crystal	space group	case	method	magnetization M [μB per atom]
cubic Co7In	#225	on the lattice of Rh7In	PBEsol+SOC	1.5